{"compound": "V2Pd6Au", "space_group": "C2/m", "method": "DFT-r2SCAN", "modulus of the V atomic spin moment with SO coupling [μ_B]": 1.76}
{"compound": "Al2Pd9Sn", "space_group": "No. 123", "method": "DFT-r2SCAN", "D(E_F) [per eV per atom]": 0.71}
{"compound": "Al5Co6Sc", "space_group": "No. 65", "method": "DFT-r2SCAN", "d ln μ/d ln V of the magnetic moment μ": 5.16, "incompressibility K [GPa]": 154}
{"compound": "LiO6OsSm2", "space_group": "No. 14", "method": "DFT-r2SCAN", "second-order elastic constant C11 [GPa]": 209, "second-order elastic constant C12 [GPa]": 95.7, "second-order elastic constant C13 [GPa]": 87.5, "second-order elastic constant C22 [GPa]": 187, "second-order elastic constant C23 [GPa]": 108, "second-order elastic constant C33 [GPa]": 210}